Crystal, Space group, System, Theory, Energy difference ΔE with respect to the unstrained lattice [meV atom⁻¹], Half-trace of the in-plane stress tensor (compression negative) [GPa]
Ge7Si6Sn, "R3, no. 146", (0001) plane strained biaxially by -1.6%, PET-OMat-S (machine-learned potential), 6.254, -2.798